substitutional Y on the W site next to S vacancy in freestanding 2H-WS₂ monolayer / rev-vdW-DF2 (remark: not checked against measurements) / complex binding energy for neutral pair from neutral constituents (positive = bound) 0.57 eV
IrAl [#221], substitutional Ir on the Al sublattice paired with a single Al vacancy / r2SCAN (remark: not checked against measurements; pairs of vacancies form at almost no cost in this crystal) / complex binding energy for Al vacancy and Ir on Al's site (positive = bound) -0.15 eV
PdSi [#62], V_Pd-V_Si divacancy / r2SCAN (remark: not checked against measurements) / complex binding energy for Si vacancy and Pd vacancy (positive = bound) 0.13 eV
Sn_B–H_ad complex in free-standing monolayer h-BN / r2SCAN+rVV10 (remark: depends on the cell's size; not checked against measurements) / complex binding energy for neutral pair from neutral constituents (positive = bound) 3.99 eV
a vacancy of Sb beside a vacancy of Sb in free-standing monolayer antimonene (buckled honeycomb) / HSE06 (remark: depends on the cell's size; not checked against measurements) / complex binding energy for neutral pair from neutral constituents (positive = bound) 1.54 eV
AuAl [#11], V_Au-V_Al divacancy, β = 92° / RPBE (remark: not checked against measurements) / complex binding energy for Al vacancy and Au vacancy (positive = bound) 0.16 eV
W₅Si₃ [#140], substitutional W on the Si sublattice paired with a single Si vacancy / PBEsol (remark: not checked against measurements) / complex binding energy for Si vacancy and W on Si's site (positive = bound) 0.00 eV
Re on Hf's site beside a vacancy of S in free-standing monolayer 1T-HfS2 / rev-vdW-DF2 (remark: not checked against measurements) / complex binding energy for neutral pair from neutral constituents (positive = bound) 0.85 eV
Rh [#225], Rh vacancy pair / r2SCAN (remark: not checked against measurements) / complex binding energy for 2 × Rh vacancy (positive = bound) 0.04 eV
Rh2Si [Pnma], Si on Rh's site paired with one Rh vacancy / r2SCAN (remark: not checked against measurements) / complex binding energy for Rh vacancy and Si on Rh's site (positive = bound) 0.31 eV
OsAl [#221], substitutional Os on the Al sublattice paired with a single Al vacancy / RPBE (remark: not checked against measurements; its lowest form is Os vacancy plus 2 × Os on Al's site; uses lower magnetic states in which it wasn't relaxed) / complex binding energy for Os vacancy and 2 × Os on Al's site (positive = bound) 1.35 eV
same-plane divacancy V_2S in freestanding 1L-GeS (puckered phase) / rev-vdW-DF2 (remark: the same atoms are lower as another defect; not checked against measurements) / complex binding energy for neutral pair from neutral constituents (positive = bound) 0.28 eV